{"compound": "RhF3", "space_group": "Fd-3m", "system": "neutral F vacancy, 32-atom cell", "method": "PBE0-1/3", "remark": "doubtful: a hybrid seldom loses a moment, so this one has probably kept a false state from its start", "computed width of the largest electronic gap close to EF [eV]": 1.817, "computed E_LUMO − E_HOMO [eV]": 0.000, "total spin magnetic moment of the cell [μB]": 0.000, "largest single-site spin moment (m_max) [μB]": 0.000}
{"compound": "PoI4", "space_group": "P-1", "system": "Br_I (2-fold site), on 1 of 24 sublattice sites", "method": "DFT-LDA", "computed width of the largest electronic gap close to EF [eV]": 1.298, "computed E_LUMO − E_HOMO [eV]": 1.298}
{"compound": "keatite (SiO2)", "space_group": "P43212", "system": "Zn substituting for Si (site 1 of 2), 1 in 12", "method": "HSE06 hybrid DFT", "computed width of the largest electronic gap close to EF [eV]": 4.112, "computed E_LUMO − E_HOMO [eV]": 2.267, "total spin magnetic moment of the cell [μB]": 2, "largest single-site spin moment (m_max) [μB]": 0.416, "observed": "undoped SiO2 (quartz, P3121): band gap 9.0 eV (approximate)"}
{"compound": "Y3PO3", "space_group": "P-1", "system": "F_O (site 3 of 3), on 1 of 12 sublattice sites", "method": "HSE06 hybrid DFT", "computed width of the largest electronic gap close to EF [eV]": 1.438, "computed E_LUMO − E_HOMO [eV]": 0.411, "total spin magnetic moment of the cell [μB]": 1, "largest single-site spin moment (m_max) [μB]": 0.121}
{"compound": "Zn7S6Se", "space_group": "Cm", "system": "neutral S interstitial, 28-atom cell", "method": "revM11", "computed width of the largest electronic gap close to EF [eV]": 7.892, "computed E_LUMO − E_HOMO [eV]": 7.892}
{"compound": "LiBa2AgP2", "space_group": "P-6m2", "system": "Pd substituting for Li, 1 in 4", "method": "HSE06 hybrid DFT", "computed width of the largest electronic gap close to EF [eV]": 0.795, "computed E_LUMO − E_HOMO [eV]": 0.000}
{"compound": "Ta2VO6", "space_group": "C2/m", "system": "neutral O vacancy (next to 1 Ta), 36-atom cell", "method": "GW (G0W0@r2SCAN)", "computed width of the largest electronic gap close to EF [eV]": 1.625, "computed E_LUMO − E_HOMO [eV]": 1.625}
{"compound": "Ag4Cu4Ti2SeS7", "space_group": "Cm", "system": "far pair", "method": "vdW-DF3-opt1", "computed width of the largest electronic gap close to EF [eV]": 1.221, "computed E_LUMO − E_HOMO [eV]": 1.221}
{"compound": "Mg4STe3", "space_group": "Pmm2", "system": "neutral Te-on-S antisite, 32-atom cell", "method": "HSE06 hybrid DFT", "computed width of the largest electronic gap close to EF [eV]": 2.872, "computed E_LUMO − E_HOMO [eV]": 2.872}
{"compound": "MgAl2O4 spinel", "space_group": "Fd-3m", "method": "mBJ", "computed width of the largest electronic gap close to EF [eV]": 7.484, "computed E_LUMO − E_HOMO [eV]": 7.484}
{"compound": "scandium gallium nitride (Sc3GaN4)", "space_group": "Cmmm", "system": "neutral V_N (next to 1 Ga and 5 Sc), supercell size: 32 atoms", "method": "DFT (PBEsol)", "remark": "doubtful", "computed width of the largest electronic gap close to EF [eV]": 0.204}
{"compound": "KBrF4", "space_group": "I4/mcm", "system": "neutral V_K, supercell size: 24 atoms", "method": "HSE06 hybrid DFT", "computed width of the largest electronic gap close to EF [eV]": 5.054, "computed E_LUMO − E_HOMO [eV]": 0.000}
{"compound": "barium yttrium molybdenum oxide (Ba3Y2MoO9)", "space_group": "P-3m1", "system": "neutral Y_Ba (site 1 of 2), supercell size: 30 atoms", "method": "r2SCAN+rVV10", "computed width of the largest electronic gap close to EF [eV]": 2.240, "computed E_LUMO − E_HOMO [eV]": 0.000}
{"compound": "In7AlSb8", "space_group": "Amm2", "system": "neutral Al-on-Sb antisite (site 4 of 4), 32-atom cell", "method": "r2SCAN+D3(BJ)", "computed width of the largest electronic gap close to EF [eV]": 0.223, "computed E_LUMO − E_HOMO [eV]": 0.000}
{"compound": "HfPt3S2Se6", "space_group": "Cm", "system": "neutral Hf_i, supercell size: 24 atoms", "method": "PBE0", "computed width of the largest electronic gap close to EF [eV]": 0.786, "computed E_LUMO − E_HOMO [eV]": 0.786}
{"compound": "strontium zinc bismuth fluoride (SrZnBiF)", "space_group": "P4/nmm", "system": "Se_Bi, on 1 of 8 sublattice sites", "method": "HSE06 hybrid DFT", "computed width of the largest electronic gap close to EF [eV]": 0.285, "computed E_LUMO − E_HOMO [eV]": 0.000}